First-principles data

1. santite (KB$_{5}$O$_{6}$(OH)$_{4}$·2H$_{2}$O): r2SCAN and r2SCAN+rVV10 electronic permittivity 2.15, ionic permittivity 2.01, refractive index 1.47, birefringence 0.062, reflectance below the gap 0.036, electronic polarisability 17.7 Å³ per formula unit [observed: refractive index = 1.436 (santite, at 589 nm, single value given for orthorhombic crystal)]
2. MnSb4S7 [C2/m]: r2SCAN+rVV10 and PBEsol+U (remark: has imaginary modes) electronic permittivity 15.0, refractive index 3.87, birefringence 1.220, reflectance below the gap 0.348, electronic polarisability 55.7 Å³ per formula unit, highest polar longitudinal frequency 331 cm-1
3. rhombohedral tetraboron carbide: HSE06 electronic permittivity 7.24, refractive index 2.69, birefringence 0.256, reflectance below the gap 0.210, electronic polarisability 5.94 Å³ per formula unit [observed: refractive index = 3.231 (trigonal, at 589 nm)]
4. SrYAgSe$_{3}$ [#63]: HSE06 electronic permittivity 6.39, refractive index 2.53, birefringence 0.111, reflectance below the gap 0.187, electronic polarisability 23.3 Å³ per formula unit